Simulation summary

When Ge on N's site in β-Si3N4 [P63/m] (charge -2, spin 1/2, on the N site with 3 Si at a mean 1.74 Å, about Cs symmetry, nucleus: N with 3 Si at 1.72 to 1.76 Å, 3.09 Å from the atom with the most spin) is calculated with HSE06 (remark: this charge is never the stable one), the nitrogen-14 hyperfine interaction tensor eigenvalue closest to zero is 27.1 MHz, the ¹⁴N A-tensor eigenvalue of intermediate magnitude is 27.3 MHz, the largest-magnitude principal component of the nitrogen-14 hyperfine interaction is 32.5 MHz and the core-polarization contribution to the ¹⁴N isotropic hyperfine coupling constant is -0.97 MHz.